Computed values

## ordered Mg0.2Zn0.8Se (I-4, #82), temperature: 300
r2SCAN+rVV10 results
κL along c at 300 K (r2SCAN-BTE): 12.85 W/mK

## InGeTe3 (P-31m, #162)
HSE06+D3 results
theoretical band gap Eg: 0.67 eV

## BiPdMg (F-43m, #216)
r2SCAN+rVV10 results
E_f: -0.49 eV/atom

## CuBC4N4 (P-43m, #215)
r2SCAN+rVV10 results
total magnetic moment per atom: 0.00 Bohr magnetons per atom

## Mg2CdSe3 (Cmc21)
r2SCAN with the gap of HSE06, with independent particles results
optical constant k of the film at 193 nm: 1.51
film refractive index at 193 nm: 2.41

## Hg3Te2Br2 (I2_13, #199)
r2SCAN+rVV10 results
theoretical band gap Eg: 1.93 eV
observed: band gap = 2.7 eV (cubic)

## Ge2TeS2 (Cc, #9), temperature: 600, bands: hse06, carriers: holes, doping: 19
AMSET without the carriers' screening of phonons (r2SCAN's bands fitted to HSE06's, without spin-orbit coupling) results
fraction of hole scattering due to polar phonons in the pure crystal at 600 K: 83 %
inverse hole lifetime due to polar phonons in the impurity-free crystal at 600 K: 240.5 per ps
AMSET-predicted Seebeck coefficient α at nh = 10¹⁹ cm⁻³ and T = 600 K: 452 μV/K

## GaCd2CuS4 (Cm, #8)
r2SCAN results
κL along a at 300 K (BTE, r2SCAN): 2.32 W/mK
b-axis lattice thermal conductivity at 300 K from the Boltzmann transport equation with r2SCAN: 3.05 W/mK
κL along c at 300 K (r2SCAN-BTE): 1.89 W/mK
mean free path above which phonons carry half of the heat at 300 K (Boltzmann transport, r²SCAN): 47.9 nm
average LTC at 300 K excluding isotope scattering, from r2SCAN Boltzmann transport calculations: 2.49 W/mK
four-phonon scattering fraction for heat-carrying modes at 300 K from the Boltzmann transport equation with r2SCAN: 22.4 %

## Sr2As (I4/mmm, #139)
r2SCAN+rVV10 results
incompressibility: 35 GPa

## SnMgAsP (Cc, #9), temperature: 600, bands: hse06, carriers: electrons, doping: 19
perturbation theory (r2SCAN) results
optical dielectric constant (AMSET input): 8.8

## ZnSiBi2 (I-42d), (114) surface
r2SCAN+rVV10 results
surface energy σ: 0.60 J m⁻²

## CuIn2AsTe2 (I-4m2), (001) surface
r2SCAN results
E_vac − E_VBM: 4.88 eV

## B2 MnZn (Pm-3m)
r2SCAN results
volumetric mass density: 7.07 g/cm³
E_compound − E_competing phases: -10 meV per atom
cohesion energy: 2.46 eV/atom
total density of states (TDOS) at EF: 0.37 per eV per atom

## Y5AsS4 (I4/m, #87)
isotropic Eliashberg theory in PBEsol results
superconducting transition temperature from isotropic Eliashberg theory: 0.9 K

## In2Mg4N (I4_1/amd, #141)
r2SCAN, from the Fermi surface results
average plasma frequency ωp: 3.76 eV

## chalcopyrite GaAgS2 (I-42d, #122)
r2SCAN+rVV10 with independent particles and HSE06's gap, at long wavelengths results
IPA birefringence Δn(0) in the static limit: 0.059
n(0) (IPA): 2.44
observed: size of the birefringence = 0.053 (single crystal, negative (ne < no)), refractive index = 2.4 (chalcopyrite)

## ZrCaN2 (R-3m, #166)
r2SCAN results
E_f: -1.77 eV/atom

## Sn2Fe5B(211) surface (I4/mcm, #140)
r2SCAN results
surface energy σ: 0.90 J m⁻²

## Y2Ir3Al (R-3m)
r2SCAN results
volumetric mass density: 12.14 g/cm³
E_compound − E_competing phases: -20 meV per atom
cohesion energy: 6.52 eV/atom
total density of states (TDOS) at EF: 0.47 per eV per atom

## perite BiPbO2Cl
AMSET (on r2SCAN's bands) results
electron mobility in the photodiode: 31.8 cm2/V·s
μp in the photodiode: 3.2 cm2/V·s

## ordered Sn0.125Ge0.875Te (R3m, #160)
derived from perturbation theory for the dielectric response (r2SCAN) results
maximum principal refractive index n_max: 6.24
average Sn BEC: 5.52 e

## GaCuCl4 (P-42c, #112)
r2SCAN results
total magnetic moment per atom: 0.00 Bohr magnetons per atom

## PtCuF6 (P-1, #2), temperature: 300
Boltzmann equation in the hybrid HSE06 results
remark: without scattering by spins
HSE06-BTE ⟨κl⟩ at 300 K: 2.85 W/mK
smallest principal value of the lattice thermal conductivity tensor at 300 K (HSE06): 1.95 W/mK
κL,max/κL,min (HSE06, 300 K): 1.85

## zincblende BeTe
r2SCAN+rVV10 results
E_f: -0.46 eV/atom

## HfSb2 (Pnnm), no spin
r2SCAN+rVV10 results
volumetric mass density: 9.74 g/cm³
cohesion energy: 4.59 eV/atom
total density of states (TDOS) at EF: 0.172 per eV per atom

## RuLi2O3 (C2/m, #12)
r2SCAN results
average volume per atom: 8.7 Å³/atom

## Nb4TaBa2O9 (P4/mmm, #123)
Eliashberg theory (on r2SCAN's linear response, with PBEsol's spin-orbit correction) results
r2SCAN electronic specific heat coefficient γ, including any spin-orbit correction: 6.25 mJ/(mol K²)
anisotropic Eliashberg Tc with the r2SCAN functional (incl. SOC correction, if any): 1.8 K
electron-phonon coupling constant λ: 0.22
superconducting transition temperature from isotropic Eliashberg theory: 0.0 K
λ × mean-squared phonon energy from r2SCAN (SOC correction included, if any): 373 meV²
r2SCAN logarithmically averaged phonon energy ħω_log, with the spin-orbit coupling correction if any: 32.5 meV

## chalcopyrite BeGeP2
HSE06 results
HSE06 Fermi surface complexity factor for electrons: 1.8
minimum eigenvalue of the electron effective mass tensor at the HSE06 level: 0.37 mₑ
HSE06 electron effective mass along the heaviest direction: 0.66 mₑ
smallest HSE06 direct gap between the first and second conduction bands near the band edge: 0.00 eV
assured Nv*K* for electrons (HSE06): 1.8
assured HSE06 electron DOS effective mass: 0.64 mₑ

## LuTa3O9 (P21), no spin
r2SCAN results
E_f: -3.29 eV/atom

## monoclinic NbLaO4
r2SCANh results
E_f: -3.45 eV/atom

## Ni2K3O4 (Cmcm, #63)
Meep, on r2SCAN+U with the gap of HSE06 results
wire-grid polarization extinction ratio (PER) at 193 nm: 20.2 dB
wire-grid pass-axis transmission (193 nm): 32 %

## ordered HgSn0.5Si0.5P2 (I-4, #82)
r2SCANh results
theoretical minimum direct band gap: 1.29 eV
theoretical band-gap energy (incl. SOC): 1.28 eV
volumetric mass density: 6.05 g/cm³
E_compound − E_competing phases: 8 meV per atom